Calculated properties

Formula; Symmetry; Case; Theory; Remark; Result
monoclinic ordered In0.75Ga0.25S; Pm, monoclinic; sulfur-site selenium (Se_S) (site 4 of 4), site fraction 1/16; DD-RSH-CAM; -; "computed width of the largest electronic gap close to EF 2.844 eV; computed E_LUMO − E_HOMO 2.844 eV"
trigonal PbZnSeTe; P3m1, trigonal; -; HSE06+D3; -; effective mass of electrons 0.15 m₀
Ti4InGeN2; P-6m2; (11-20) surface, 7.6 Å film; r2SCAN+SOC; doubtful: it includes the strain energy of another functional's geometry; surface energy per unit area 1.9 J/m²
tetragonal ZrTiCo2Ni2Zn2; P-4m2, tetragonal; -; SevenNet-0 (machine-learned potential); -; average volume per atom 13 Å³ per atom
trigonal CdZn3Se3Te; P3m1, trigonal; (11-20) surface, 8.2 Å thick film; HISS; -; CBM depth below vacuum 3.4 eV
orthorhombic HfIr6Ga5; Immm, orthorhombic; neutral iridium-on-gallium antisite (Ir_Ga) (next to 6 Ga and 8 Ir), calculated in a cell of 24 atoms; HISS; -; average DOS within approximately ±0.4 eV of the Fermi level 0.221 states/eV per atom
triclinic ZnAl2Se3Te; P1, triclinic; neutral vacancy on the tellurium sublattice (V_Te), 35-atom simulation cell, with respect to the elemental phases; MACE-MPA-0 (machine-learned potential); -; defect formation energy 2.8 eV
monoclinic Ga2Ge2O7; C2/m, monoclinic; (010) surface, 12.8 Å thick film; DFT (r2SCAN); -; VBM depth below vacuum 8.2 eV
cubic La4Si3; I-43d, cubic; -; WC; -; formation enthalpy -0.7 eV/atom
La4Ni3O8; I4/mmm; Se substituting for Ni (site 2 of 2), 1 in 6; hybrid DFT (HSE06); -; "net magnetic moment of the simulation cell (spin only) 4 μB; largest atomic spin magnetic moment 0.950 μB"
orthorhombic Ti2NbMo3; Amm2, orthorhombic; (010) surface, 6.5 Å thick film; DFT (r2SCAN); -; vacuum work function 4.5 eV
triclinic LaFeAl11; P-1, triclinic; neutral vacancy on the aluminum sublattice (V_Al) (next to 10 Al), calculated in a cell of 26 atoms; DFT (PBEsol); -; average DOS within approximately ±0.4 eV of the Fermi level 0.451 states/eV per atom
trigonal Au4Ga3Sb3; P3m1, trigonal; gold-site indium (In_Au) (site 3 of 4), site fraction 1/12; hybrid DFT (HSE06); -; average DOS within approximately ±0.4 eV of the Fermi level 0.320 states/eV per atom
monoclinic ScZr5N6; C2/m, monoclinic; (010) surface, 4.8 Å thick film; HISS; -; computed electronic band gap 0.0 eV
hexagonal BeLa3CrS7; P6_3, hexagonal; neutral vacancy on the sulfur sublattice (V_S) (site 3 of 3), calculated in a cell of 24 atoms; TM; not the ground state; "net magnetic moment of the simulation cell (spin only) 8 μB; largest atomic spin magnetic moment 3.516 μB"
orthorhombic Fr2Sb3; Fmmm, orthorhombic; -; DFT (PBEsol); doubtful: the gap is so narrow that the bands may be inverted; mh* (harmonic average over directions) 0.372 m₀
orthorhombic CoNiSi; Pnma, orthorhombic; -; DFT (PBEsol); -; formation enthalpy -0.6 eV/atom
trigonal HfNi2As2; P-3m1, trigonal; nickel-site cobalt (Co_Ni), site fraction 1/12; DFT (LDA); doubtful: it includes the strain energy of another functional's geometry; substitutional energy 0.2 eV
3R-gallium selenide; -; selenium-site titanium (Ti_Se) (site 1 of 2), site fraction 1/14; r2SCAN+rVV10; -; substitutional energy 3.5 eV
Ru2NiCuAl4; I4mm; (100) surface, 4.0 Å film; hybrid DFT (HSE06); -; computed electronic band gap 0.0 eV
TaSi2C3; I-4m2; (100) surface, 7.9 Å film; MS1; doubtful: it includes the strain energy of another functional's geometry; surface energy per unit area 1.9 J/m²
orthorhombic ordered Si0.5Sn0.5; Imm2, orthorhombic; neutral vacancy on the silicon sublattice (V_Si) (site 4 of 5), calculated in a cell of 30 atoms; DFT (r2SCAN); -; computed E_LUMO − E_HOMO 0.000 eV
hexagonal Zr5Sn3P; P6_3/mcm, hexagonal; phosphorus-site bismuth (Bi_P), site fraction 1/4; SG4; -; average DOS within approximately ±0.4 eV of the Fermi level 0.525 states/eV per atom
hexagonal Hf2MoN3; P-6m2, hexagonal; -; DFT (PBEsol); -; average DOS within approximately ±0.4 eV of the Fermi level 0.531 states/eV per atom